First-principles data

At the rev-vdW-DF2 on r2SCAN+rVV10 geometries level, the reaction Al-O + H2 → Al-H + H-O of one molecule with one Al-O bond in non-crystalline Al₂SiO₅ (at a typical 1.76 Å bond making Al–O–Al angles of 114° and 128°, target Al bonded to 4 O, leaving O to 3 Al) (remark: not checked against measurements; a learned potential made the glass; the search is unsure in glasses with a metal) shows an energy of the pre-reaction complex relative to the gas-phase molecule and the bare glass of 0.05 eV. At the r2SCAN+rVV10 level, the reaction Si-O + H2S → Si-SH + H-O of one molecule with one Si-O bond in fluorosilicate glass (SiOF) with 7% F (modelled as Si36F8O68) (at one 1.63 Å bond picked for a low transition state, with the attacked Si bonded to 4 O, and the leaving O to 2 Si at an angle of 132° to the bond) (remark: not checked against measurements; the glass is a bond-switching model) shows an energy of the pre-reaction complex relative to the gas-phase molecule and the bare glass of -0.49 eV. At the r2SCAN on r2SCAN+rVV10 geometries level, the reaction Y-O + NH3 → Y-NH2 + H-O of one molecule with one Y-O bond in non-crystalline Y₂O₃ (for one 2.16 Å bond chosen as representative, with 6 O around the Y under attack and 4 Y around the leaving O, at 87°, 100° and 105° to the bond) (remark: not checked against measurements; a learned potential made the glass; other bonds change too; the search is unsure in glasses with a metal; includes a lasting rearrangement of the glass) shows an energy of the pre-reaction complex relative to the gas-phase molecule and the bare glass of 1.84 eV. According to PBE0-D3(BJ) on r2SCAN+rVV10 geometries, the reaction Se-Se + H2O → Se-OH + H-Se of one molecule with one Se-Se bond in non-crystalline As₂Se₃ (one selected 2.36 Å bond with a low TS, the attacked Se bonded to 1 Se and 1 As, the leaving Se bonded to 1 Se and 1 As at 99° to the bond) (remark: not checked against measurements; a learned potential made the glass) has an energy of the pre-reaction complex relative to the gas-phase molecule and the bare glass of -0.19 eV. According to r2SCAN+rVV10, the reaction Zr-O + NH3 → Zr-NH2 + H-O of one molecule with one Zr-O bond in non-crystalline Zr₂Al₂O₇ (a single bond of length 2.17 Å selected for low TS energy, target Zr bound to 7 O, departing O bound to 1 Al plus 2 Zr at 99° and 138° from the bond) (remark: not checked against measurements; a learned potential made the glass; the search is unsure in glasses with a metal) has an energy of the pre-reaction complex relative to the gas-phase molecule and the bare glass of -0.25 eV. At the PBE0-D3(BJ) on r2SCAN+rVV10 geometries level, the reaction Ge-Se + NH3 → Ge-NH2 + H-Se of one molecule with one Ge-Se bond in non-crystalline GeSe (for one 2.5 Å Ge–Se bond chosen for its low-energy transition state, attacked Ge coordinated by 2 Se, leaving Se by 2 Ge, Ge–Se–Ge angle 93°) (remark: not checked against measurements; a learned potential made the glass) shows an energy of the pre-reaction complex relative to the gas-phase molecule and the bare glass of -0.65 eV. According to r2SCAN on r2SCAN+rVV10 geometries, the reaction Hf-O + H2S → Hf-SH + H-O of one molecule with one Hf-O bond in amorphous HfSiO4 (at one 1.97 Å bond picked for a low product, with the attacked Hf bonded to 6 O, and the leaving O to 2 Hf at an angle of 107° to the bond) (remark: not checked against measurements; a learned potential made the glass; other bonds change too; the search is unsure in glasses with a metal) has an energy of the pre-reaction complex relative to the gas-phase molecule and the bare glass of -0.66 eV. At the PBE0-D3(BJ) on r2SCAN+rVV10 geometries level, the reaction Si-O + HBr → Si-Br + H-O of one molecule with one Si-O bond in a-SiOCN (11 at.% H, Si₄₀O₄₀N₁₈C₁₀H₁₄ supercell) (for one 1.63 Å Si–O bond chosen for its low-energy transition state, attacked Si coordinated by 4 O, leaving O by 2 Si, Si–O–Si angle 156°) (remark: not checked against measurements; the glass is a bond-switching model) shows an energy of the pre-reaction complex relative to the gas-phase molecule and the bare glass of -0.64 eV. At the r2SCAN+rVV10 level, the reaction P-O + H2S → P-SH + H-O of one molecule with one P-O bond in Si₂₈B₆P₄O₇₅ glass (a borophosphosilicate with Si, B and P in the atomic proportions 14:3:2) (for cleavage of one typical 1.57 Å bond between the P under attack (bound to 4 O) and the departing O (bound to 1 P and 1 Si, bond angle 123°)) (remark: not checked against measurements; the glass is a bond-switching model) shows an energy of the pre-reaction complex relative to the gas-phase molecule and the bare glass of -0.33 eV. According to r2SCAN+rVV10, the reaction Hf-O + H2 → Hf-H + H-O of one molecule with one Hf-O bond in non-crystalline Hf₂Si₂O₅N₂ (one representative reaction site, r(Hf–O) = 2.11 Å, first shell of attacked Hf: 4 O + 2 N, of leaving O: 1 Si + 2 Hf, at 97° and 100° from the O–Hf bond) (remark: not checked against measurements; a learned potential made the glass; other bonds change too; the search is unsure in glasses with a metal) has an energy of the pre-reaction complex relative to the gas-phase molecule and the bare glass of 0.33 eV. According to PBE0-D3(BJ) on r2SCAN+rVV10 geometries, the reaction Si-C + HCl → Si-Cl + H-C of one molecule with one Si-C bond in a-SiOC (9 at.% C, H-free, Si₄₂C₁₀O₆₄ supercell) (at one 1.97 Å Si–C bond selected for a low transition-state energy, attacked Si coordinated by 2 O and 2 C, leaving C by 4 Si at 84°, 104° and 129° to that bond) (remark: not checked against measurements; the glass is a bond-switching model) has an energy of the pre-reaction complex relative to the gas-phase molecule and the bare glass of -0.30 eV. At the rev-vdW-DF2 on r2SCAN+rVV10 geometries level, the reaction Si-O + NH3 → Si-NH2 + H-O of one molecule with one Si-O bond in BSG oxide with a 4:15 B-to-Si atomic ratio (simulation cell Si₃₀B₈O₇₂) (single typical site: bond length 1.61 Å, Si under attack with 4 O neighbors, departing O with 2 Si neighbors and a bond angle of 148°) (remark: not checked against measurements; the glass is a bond-switching model) shows an energy of the pre-reaction complex relative to the gas-phase molecule and the bare glass of -0.43 eV. At the r2SCAN+rVV10 level, the reaction Ge-O + CH3OH → Ge-OCH3 + H-O of one molecule with one Ge-O bond in amorphous GeO2 (at one 1.74 Å bond picked as typical, with the attacked Ge bonded to 4 O, and the leaving O to 2 Ge at an angle of 126° to the bond) (remark: not checked against measurements; a learned potential made the glass; other bonds change too) shows an energy of the pre-reaction complex relative to the gas-phase molecule and the bare glass of -0.61 eV. At the r2SCAN+rVV10 level, the reaction Zn-O + NH3 → Zn-NH2 + H-O of one molecule with one Zn-O bond in non-crystalline ZnSnO₃ (one representative site: d(Zn–O) = 1.91 Å, attacked Zn neighbors 4 O, leaving O neighbors 2 Zn + 1 Sn, ∠Zn–O–X = 103°, 117° from this bond) (remark: not checked against measurements; a learned potential made the glass; other bonds change too; the search is unsure in glasses with a metal; includes a lasting rearrangement of the glass) shows an energy of the pre-reaction complex relative to the gas-phase molecule and the bare glass of 1.46 eV. At the r2SCAN on r2SCAN+rVV10 geometries level, the reaction Ge-S + HCl → Ge-Cl + H-S of one molecule with one Ge-S bond in non-crystalline GeS₂ (single typical site: bond length 2.27 Å, Ge under attack with 4 S neighbors, departing S with 2 Ge neighbors and a bond angle of 82°) (remark: not checked against measurements; a learned potential made the glass) shows an energy of the pre-reaction complex relative to the gas-phase molecule and the bare glass of -0.10 eV. According to PBE0-D3(BJ) on r2SCAN+rVV10 geometries, the reaction Sr-O + NH3 → Sr-NH2 + H-O of one molecule with one Sr-O bond in non-crystalline SrTiO₃ (at one 2.79 Å bond picked as typical, with the attacked Sr bonded to 8 O, and the leaving O to 3 Ti and 2 Sr at angles of 75°, 83°, 88° and 161° to the bond) (remark: not checked against measurements; a learned potential made the glass; other bonds change too; the search is unsure in glasses with a metal) has an energy of the pre-reaction complex relative to the gas-phase molecule and the bare glass of 1.03 eV.